First-principles data

crystal, symmetry, case, method, mean bond length at the Cs site for 3-fold coordination [Å], mean bond length at the Rb site for 3-fold coordination [Å]
monoclinic ordered Cs0.5Rb0.5HTe, P21/m, 2/2 SL, hybrid DFT (HSE06), 3.419, 3.385